compound & space group & case & functional & remark & result \\
\hline
an extra Ca atom in organosilicate glass (SiCOH) with one methyl group to each Si & - & charge 0, mean over cells' lowest sites & PBEsol on r2SCAN geometries & not checked against measurements; the glass is a bond-switching model & solution energy (against bulk Ca) 0.01 eV; solution energy (against a free Ca atom) -2.10 eV \\
vitreous ZrO$_{2}$ & - & reaction Zr-O + H2 → Zr-H + H-O of one molecule with one Zr-O bond, at one 2.07 Å bond picked for a low transition state, with the attacked Zr bonded to 6 O, and the leaving O to 3 Zr at angles of 126° and 129° to the bond, before the molecule comes & r2SCAN+rVV10 & a learned potential made the glass & Bader charge of the attacked Zr 2.68 e; Bader charge of the leaving O -1.31 e \\
rutile-type TiO$_{2}$ with 1 Nd and 1 Ta substituted on the Ti sublattice per 8-formula-unit cell & - & lowest-energy arrangement identified, zero stress, space group P1, ideal rutile cell setting with a ≤ b & GGA-PBEsol & not checked against measurements; functionals give different forms of the rutile cell; undoped rutile TiO2 comes out much too soft; includes local shifts around the defects & mean polar displacement of Ti along a 0.090 Å; mean polar displacement of Ti along b 0.097 Å; mean polar displacement of Ti along c 0.039 Å \\
Pd & Fm-3m & S migration by the interstitial mechanism, under 1 bar of S2, as if the solution stayed dilute and no compound formed & PBEsol + harmonic transition-state theory on rescaled r2SCAN geometries and vibrations & not checked against measurements; run without spin, though r2SCAN would give the crystal moments; beyond the dilute limit, so only a formal value & log10 of the permeability in atoms/(m s) (100 °C) 7.4; log10 of the permeability in atoms/(m s) (400 °C) 11.9 \\
otherwise H-covered Si(001)-2×1 & - & reaction H2O(g) → OH* + H* (dissociative adsorption; OH goes to the Si atom and H to the Ge atom) at the two atoms of one dimer (bare Si and bare Ge), 2.36 nm² cell & rev-vdW-DF2//r2SCAN+rVV10 & not checked against measurements & adsorption energy before reaction (negative if bound) -0.67 eV; reaction energy (from the separated reactants to the product) -2.09 eV \\
an extra Ag atom in amorphous Ta36Si14N50 & - & relaxed from the largest voids, mean over sites & PBEsol on r2SCAN geometries & the same calculation in r2SCAN missed its lab check; a learned potential made the glass; other atoms move most in some hops; some hops don't start from their lowest state; the glass settled further at some sites; single hops understate the barrier to diffusion & barrier of the easiest single hop 1.63 eV; solution energy at the easiest hop's saddle (against bulk Ag) 2.91 eV \\
cyclo[C(CHCH3)CHCHCHCH] adsorbed on Ir(111) precovered with 5.8 O per nm² & - & surface cell area 1.03 nm² & RPBE//rev-vdW-DF2 & the same calculation in rev-vdW-DF2 missed its lab check on clean surfaces & adsorption energy (negative if bound) -0.95 eV; change in adsorption energy from the clean surface (positive if weaker) 0.72 eV \\
silicon incorporated on nickel sites at the Σ9 symmetric tilt GB (plane (221), rotation axis [1$\bar{1}$0]) in CsCl-type NiAl & - & segregant areal density 1.35 nm^-2 & r²SCAN & a lower structure may exist & shortest Si-Ni distance 2.26 Å; shortest Si-Al distance 2.52 Å; Bader charge of the Si solute -1.23 e; expansion normal to the boundary, relative to the clean one 0.06 Å \\